DFT results

Compound, Space group, Method, ΔHf [eV per atom]
AgBa6In, I4/mmm, r2SCAN meta-GGA, -0.23